## Al3Se2S, sheet
SCAN results
IP: 6.1 eV

## Si3Ge2Sn [Imm2, #44], neutral missing Ge atom (next to 2 Ge and 2 Sn), 30-atom supercell, referenced to the pure elements
SevenNet-l3i5 (machine-learned potential) results
formation energy: 1.1 eV

## Cu4SnP10 [R3m, #160], neutral missing Cu atom (3-fold site), 30-atom supercell, referenced to the pure elements
r2SCAN+D3(BJ)-ATM results
formation energy: 1.6 eV

## (010)-oriented Fe2Co surface [Fmmm, #69], 9.9 Å slab
r²SCAN results
theoretical E_gap: 0.0 eV

## AlBN2 [Pmc2_1, #26]
r²SCAN results
ε∞ (isotropic average): 4.503
zero-frequency electronic refractive index (directional average): 2.122

## PbGeO4 [Pmn21], neutral Ge-on-Pb antisite, 24-atom cell
LDA results
theoretical electronic gap between occupied and empty levels: 0.101 eV

## SiGe7 [P-43m, #215]
LDA results
atomic volume: 22 Å3/atom

## phenacite-type trigermanium tetranitride
LDA results
theoretical largest spacing between adjacent energy levels near the Fermi level: 1.762 eV
theoretical electronic gap between occupied and empty levels: 1.762 eV